{"compound": "AlN", "system": "complex formed by Mg at the Al position and B at the Al position (Mg(Al)–B(Al)), charge 0, spin 1/2, about Cs symmetry, nucleus: Al with 4 N at 1.87 to 1.90 Å, 1.9 Å from the atom with the most spin", "method": "DD-PBE0 on HSE06 geometries", "remark": "the isotropic part lacks core polarization", "isotropic ²⁷Al HFCC [MHz]": -25.1, "b(²⁷Al) = (A_∥ − A_iso)/2 [MHz]": 1.41}